DFT results

crystal, symmetry, method, remark, hole effective mass (harmonic mean over directions) [mₑ]
In2Ge4O11, "P-1, No. 2", DFT (LDA), doubtful, 5.490